Computed values

A defect pair of a F-for-O substitution and a P-for-Si substitution in zircon-type ZrSiO4 (-1 charge state, S = 1/2, symmetry close to C1) was studied in HSE06 hybrid DFT (remark: this charge is never the stable one), where its net unpaired spin on all fluorine atoms combined equals 0.06 electrons, its net unpaired spin on all oxygen atoms combined equals 0.21 electrons, its net unpaired spin on all phosphorus atoms combined equals 0.04 electrons, its net unpaired spin on all silicon atoms combined equals 0.02 electrons and its net unpaired spin on all zirconium atoms combined equals 0.67 electrons.